Task: estimate the r²SCAN+SOC result for Cu2ZnHfSe4 (I-4, no. 82).
Answer: calculated energy gap 1.28 eV

Q: What does LDA give for RbNaO (F-43m, no. 216) (remark: without LO-TO splitting)?
A: The top zone-centre optical mode is 248 cm⁻¹.

Q: What does EAM (force field) give for TaCu (P-6m2)?
A: The cell volume per atom is 14.3 Å^3/atom.

Task: estimate the PET-MAD-S 1.6 (machine-learned potential) result for Au4Ca4BiSb3 (P-43m, no. 215).
Answer: Hill shear modulus 30.17 GPa, E_VRH 77.00 GPa, maximum zone-centre vibrational frequency of the computational cell 208.6 cm⁻¹, formation energy referenced to the F-43m phases of AuCaBi and AuCaSb 1.227 meV/atom, Poisson's ratio (Voigt–Reuss–Hill average) 0.276 and speed of sound (longitudinal, polycrystalline) 3.487 km s⁻¹

Q: What does r²SCAN+D4 give for K2NiF4-type C2S ((100) plane strained biaxially by +1%)?
A: The lowest Γ-point phonon frequency excluding acoustic modes (imaginary reported as negative) is 199.0 cm⁻¹, the average ε∞ is 3.498 and the static refractive index n(0) averaged over directions is 1.870.
In experiments on unstrained Ca2SiO4 (larnite), the refractive index is 1.715 (at 589 nm, single tabulated value).

Task: estimate the r2SCAN result for chalcopyrite CuBSe2 ((001) plane strained biaxially by +1%).
Answer: cell length a 5.339 angstrom, unit-cell parameter c 9.569 angstrom, crystallographic density Dx 5.656 g cm⁻³, average nearest-neighbor distance ⟨dNN⟩ 2.169 angstrom, smallest first-neighbour distance of boron 2.094 angstrom and maximum first-shell B–neighbour separation r_max 2.094 angstrom

Q: What does r2SCAN give for ordered TlAl0.5Ga0.5S2 (I-42m, no. 121)?
A: The crystallographic density Dx is 5.252 g cm⁻³, the average nearest-neighbor distance ⟨dNN⟩ is 2.463 angstrom, the cell length a is 8.139 angstrom, the unit-cell parameter c is 6.049 angstrom and the Tl-site bond length averaged over the 6 nearest neighbours is 3.078 angstrom.

Task: estimate the HSE06 result for NbAu2Ag (P4/mmm, no. 123).
Answer: calculated energy gap 0.00 eV